* orthorhombic Mn2SeTe (space group Pmmn, #59), +3% equibiaxial strain in (001): DFT-r2SCAN (remark: not the ground state) magnetization M 2.50 Bohr magnetons per atom
* MnPt7 (space group I4/mmm), +2.25% uniaxial strain along [001]: DFT-r2SCAN magnetization M 0.00 Bohr magnetons per atom
* rhombohedral Na2Mn3Cl8 (space group R-3m, #166), 120° spin structure: DFT-HSE06 magnetization M 0.00 Bohr magnetons per atom
* cubic Rb2CsRuF6 (space group Fm-3m, #225): DFT-HSE06 magnetization M 0.10 Bohr magnetons per atom
* VPt3Se6Te2 (space group P3m1), -1% uniaxial strain along [11-20]: rev-vdW-DF2 magnetization M 0.13 Bohr magnetons per atom
* orthorhombic MnPb4 (space group Fmmm, #69), same cell size and shape as MnSn4: DFT-PBEsol magnetization M 0.00 Bohr magnetons per atom
* Fe2Co2Cu5Au3 (space group Cm), on the lattice of Fe2Co2Ni5Au3: DFT-r2SCAN magnetization M 0.82 Bohr magnetons per atom
* hexagonal VCu3 (space group P6_3/mmc, #194): PBEsol+SOC (remark: not the ground state) magnetization M 0.44 Bohr magnetons per atom
* tetragonal FePt4Ni4 (space group I4/mmm, #139): SOGGA magnetization M 0.77 Bohr magnetons per atom
* trigonal chromium sulfide chloride (space group P3m1, #156), pressure: 2 GPa: rev-vdW-DF2+SOC magnetization M 1.00 Bohr magnetons per atom
* cubic CoCuAl4O8 (space group F-43m, #216): DFT (LDA) magnetization M 0.24 Bohr magnetons per atom
* TiFe2Sn (space group P4/mmm), on the lattice of TiFe2Al: DFT-r2SCAN magnetization M 0.00 Bohr magnetons per atom